DFT results

formula & symmetry & functional & remark & magnetic moment [Bohr magnetons per atom] \\
\hline
DySbTe$_{3}$ & R3m & HSE06+D3 & 4f moments left out & 0.00 \\